- low-density amorphous InGaZnO$_{4}$ (5.24 g/cm³), In atom (bonded to 6 O; 2.86 Å from the defect) at interstitial H (charge +1; as a hydroxyl; nearest metals Zn at 2.4 Å, In at 2.6 Å, In at 2.9 Å, In at 3.1 Å and Ga at 3.2 Å): LAK on r²SCAN geometries (remark: such values missed their lab check, which had only other elements; a learned potential made the glass; the sign means little, as η is near 1) ¹¹⁵In NQCC (C_Q) -259 MHz
- gas-phase reaction CuEt → Cu + Et: PBE0-D3(BJ) bond dissociation enthalpy at 298 K 203.9 kJ mol⁻¹, entropy of reaction at 298 K and 1 bar 134 J/(mol K)
- Co_6 on Ru(0001)-(2×2)-O (0.25 ML, hcp sites), minimum-energy surface-parallel geometry: r²SCAN+rVV10 (remark: the slab's magnetism may be an artefact) minimum Co-Co interatomic distance in the cluster 2.33 Å, shortest distance to a surface O atom 2.00 Å, net atomic charge summed over the cluster, Bader method 1.46 e, net spin magnetization of the cluster by Hirshfeld partitioning 12.0 μ_B, adhesion energy relative to the free cluster frozen in its supported geometry (positive = bound) 12.04 eV
- clean Mo(110) surface, C atom (in C3H9Si; bonded to 3 H and Si, and to Mo of the surface; one of 2 alike) of the adsorbed product of the step SiMe3(NMe2) → SiMe3* + NMe2*, 0.89 nm⁻² coverage: RPBE ΔSCF on r²SCAN+rVV10 geometries (remark: its lab check passed, but had no case like this; the product may have lower forms) Fermi-referenced C 1s XPS binding energy calibrated to a single measured peak 284.04 eV
- transition state for the gas-phase protolysis reaction SiCl$_{4}$ + HCOOH → SiCl$_{3}$OCHO + HCl, singlet pathway: ωB97X-D3(BJ) H···Cl separation in the nascent bond 1.62 Å, MBO(H···Cl) for the bond being formed 0.45
- ZrO$_{2}$ with an amorphous structure, one Ne atom, closest guest–host pair Ne···O at 2.19 Å, in one cell's bottleneck centred 1.49 Å from the nearest atom of the glass without the guest: transition-state theory on r²SCAN+rVV10 (remark: not checked against measurements; a learned potential made the glass; bonds of the glass change; uncertain by an order of magnitude or more; a real film may be far more permeable) log10 permeability coefficient (mol m⁻¹ s⁻¹ Pa⁻¹) for that cell at 25 °C, dilute gas -67.0, log10 permeability coefficient (mol m⁻¹ s⁻¹ Pa⁻¹) for that cell at 200 °C, dilute gas -47.3, log10 permeability coefficient (mol m⁻¹ s⁻¹ Pa⁻¹) for that cell at 400 °C, dilute gas -37.4
- an extra Cu atom in borosilicate glass with four B to 15 Si, charge +1, mean over cells: PBEsol on r²SCAN geometries (remark: not checked against measurements; the glass is a bond-switching model) E$_{m}$ for migration 10 Å away from the lowest-energy site 0.70 eV
- a-Al$_{2}$O$_{3}$ (7.2 OH/nm²), reaction O-H* + AlMe3 → O-AlMe2* + CH4 (AlMe3 = trimethylaluminium) at a full inhibitor layer of (dimethylamino)trimethylsilane (bound by SiMe3(NMe2) + H* → SiC3H9* + C2H7N; 2.7 per nm²), less one molecule per cell,, lateral cell area: 1.11 nm²: r²SCAN+rVV10 (remark: one patch of a glass that a learned potential made; the slab has a lower form) atoms-in-molecules (AIM) charge of the reacting O atom at the transition state -1.57 e, atoms-in-molecules (AIM) charge of the reacting H atom at the transition state 0.48 e, atoms-in-molecules (AIM) charge of the reacting Al atom at the transition state 2.44 e, atoms-in-molecules (AIM) charge of the reacting C atom at the transition state -0.69 e
- 4-formula-unit perovskite SrTiO$_{3}$ cell containing 1 Mg and 1 W in place of Ti atoms, lowest arrangement found, stress-free, space group P-1, pseudocubic axes a ≤ b ≤ c, single domain at 0 K and fixed strain: LDA (remark: the same calculation in r2SCAN+rVV10 missed its lab check; functionals disagree over twofold along one direction; omits the quantum motion that keeps real SrTiO3 non-polar) smallest principal component of the static permittivity tensor 76.8, principal static dielectric constant ε$_{2}$ (ε$_{1}$ ≤ ε$_{2}$ ≤ ε$_{3}$) 107, static relative permittivity ε$_{r}$ (maximum principal value) 110
- the gas-phase dissociative electron attachment e⁻ + SiH2F(NsBu2) → SiH2F⁻ + NsBu2: r²SCAN-D4//ωB97X-D3(BJ) (remark: not checked against measurements) E$_{th}$ (thermochemical, 0 K) 2.48 eV
- amorphous gallium zinc oxide with an atomic Ga:Zn ratio of 5:1, Ga atom (neighbours O at 1.82, 1.90, 1.91 and 1.92 Å; nearest metal Ga at 3.04 Å; 1.59 Å from the defect) at an O vacancy (charge +1; the missing O was bonded to 3 Ga; nearest metals Ga at 1.6 Å, Ga at 2.0 Å, Ga at 2.1 Å, Zn at 3.1 Å and Ga at 3.1 Å): HSE06 on r²SCAN geometries (remark: a learned potential made the glass; this form is never the stable one in HSE06) site-projected s spin magnetisation (PAW sphere) 0.007 electrons, p-electron spin moment of the atom within its PAW sphere 0.009 electrons, net spin of d character in the atom's projector augmented-wave sphere 0.007 electrons
- amorphous SiO2 with 4.1 F per nm², etch step (*O)SiF3 + HF(g) + HF(g) → *OH + HF(g) + SiF4(g) (HF breaking the last Si-O back bond, with a second HF as the proton's relay; once the site has reacted with 1 HF), at the Si that starts bonded to F at 1.56, F at 1.57, F at 1.57 and O at 1.61 Å, whose 1.61 Å bond breaks, 1.45 nm² cell: r²SCAN+rVV10 (remark: one patch of a glass that a learned potential made; one site of one small amorphous model; the surface is metastable, as it has a lower form) new O-H bond length in the product 0.96 Å
- one Cl atom replacing one O atom in amorphous In-Ga-Zn oxide (In:Ga:Zn atomic ratio 1:1:4), E$_{F}$ = E$_{C}$, with ½Cl$_{2}$ and ½O$_{2}$ as reference states: DD-PBE0 (remark: a learned potential made the glass; not checked against measurements) std. dev. of formation energy over sites, q = +1 0.68 eV
- 4H-silicon carbide, carbon–phosphorus defect pair (C$_\text{i}$–P$_\text{Si}$), 4H polytype, charge 0, spin 1/2, on the hexagonal site of Si, about Cs symmetry, nucleus: C with 1 C at 1.40 Å and 3 Si at 1.83 to 1.88 Å, 1.4 Å from the atom with the most spin: PBEsol on HSE06 geometries ¹³C isotropic hyperfine parameter a$_{iso}$ -3.46 MHz, anisotropic ¹³C HFC A$_{aniso}$ (A∥ = A$_{iso}$ + 2A_aniso) 11.6 MHz, Voronoi atomic spin population ρ 0.122 electrons
- β-Si$_{3}$N$_{4}$(0001) with NH$_{2}$ and NH coverages of 6.0 and 6.0 nm⁻², etch step (*N)2(*NH)SiF + HF(g) → (*N)2SiF2···*NH2 (HF adding across the Si-N back bond (to *NH); biaxially strained by -4%), periodic slab with a lateral area of 1.38 nm²: transition-state theory on HSE06-D3(BJ)//r²SCAN+rVV10 with a ωB97M-V cluster correction (remark: r2SCAN+rVV10 missed its lab check on barriers; a lower path may exist) log10 of the rate of passage through the TS in s⁻¹ per free site from the gas-phase reactant at 1 Torr and 25 °C -15.9, log10 of the rate of passage through the TS in s⁻¹ per free site from the gas-phase reactant at 1 Torr and 250 °C -8.1, log10 of the rate of passage through the TS in s⁻¹ per free site from the gas-phase reactant at 1 Torr and 600 °C -4.0, log10 of the elementary-step rate constant in s⁻¹ from the adsorbed state at T = 25 °C -13.1, log10 of the elementary-step rate constant in s⁻¹ from the adsorbed state at T = 250 °C -2.4, log10 of the elementary-step rate constant in s⁻¹ from the adsorbed state at T = 600 °C 3.2
- the gas-phase dissociation MnCl(CO)3 → Mn(CO)3 + Cl: B2GP-PLYP-D3(BJ)//ωB97X-D3(BJ) (remark: not checked against measurements; spin-contaminated) bond dissociation energy (BDE) at 0 K 4.95 eV
- gaseous Nb(NEt2)3, name: tris(diethylamido)niobium: ωB97M-V//ωB97X-D3(BJ) (remark: not checked against measurements) vertical ionization potential 5.47 eV, IP_ad (cation rearranges during geometry optimization) 4.86 eV, EA_ad 0.32 eV, vertical electron detachment energy of the anion 0.76 eV
- amorphous In-Ga-Zn oxide (In:Ga:Zn = 4:1:1), O atom (bonded to 3 In; 2.93 Å from the defect) at interstitial H (charge +1; as a hydroxyl; nearest metals Zn at 2.5 Å, In at 2.6 Å, Ga at 2.6 Å, In at 2.7 Å and In at 3.0 Å): r2SCAN (remark: not checked against measurements; a learned potential made the glass; without the cell's charged background, about 0.2 eV higher per unit of positive charge; with the core hole its sign may differ) initial-state O 1s core-level binding energy shift relative to the O average in the defect-free film -0.56 eV, initial-state O 1s core-level shift (CLS) from the same atom's binding energy in the pristine structure -0.06 eV
- inward diffusion of H at the Rh(111) surface, the most weakly bound atom of an adsorbed layer of 14.2 H atoms/nm² (8 per cell), with the others left on the surface, from its most stable site on the surface to that up to 2.15 Å deep: r²SCAN+rVV10 on rescaled rev-vdW-DF2 geometries (remark: not checked against measurements; the slab may have a lower magnetic state) overall activation energy (no ZPE) 0.86 eV
- wurtzite GaN alloyed with Y at 8.33% of the cation sites, (0001) film, +2% biaxial strain, one Ga$_{44}$Y$_{4}$N$_{48}$ SQS, lowest-barrier unconstrained switching path found, 48 f.u.: PBEsol (remark: not checked against measurements) polarization switching barrier 86.2 meV per formula unit
- electron-induced dipolar dissociation of gaseous NH$_{2}$F into H⁻ and NHF⁺: PBE0-D3(BJ)//ωB97X-D3(BJ) (remark: not checked against measurements; a ground state's spin is unsure) E$_{th}$ (thermochemical, 0 K) 14.81 eV
- rutile TiO$_{2}$ supercell of 16 formula units containing 1 titanium vacancy and 4 Ta substituting for Ti, stress-free F$_{222}$ structure, lowest-energy arrangement identified: HSE06 on r²SCAN+rVV10 geometries (remark: not checked against measurements; the rutile cell can't hold a distortion that may lower it) calculated E$_{gap}$ 3.38 eV
- NiAl (nickel monoaluminide) in #221, suspended (111)-oriented film, 0.74 nm in thickness,, 9 atomic layers, Al-terminated on both sides, ordered Cl adlayer of 7.1 atoms/nm² on the top surface, T = 300 K, transport along [1$\bar{2}$1]: PBEsol on rescaled r²SCAN geometries (remark: not checked against measurements) ballistic conductance divided by width (G$_{b}$/W) 8.80 G₀/nm, G$_{ballistic}$/A 0.917 ×10¹⁵ S/m², specific ballistic conductance (G/A) divided by its bulk value 0.874, conductivity normalised by its bulk value at the same constant τ 0.798, fraction of the adsorbate-free film's ballistic conductance along the same lattice direction 0.925
- the reaction PH* → H* + P* on Ir(111): optB88-vdW//rev-vdW-DF2 (remark: not checked against measurements) Δ$_{r}$E for separately adsorbed species -0.58 eV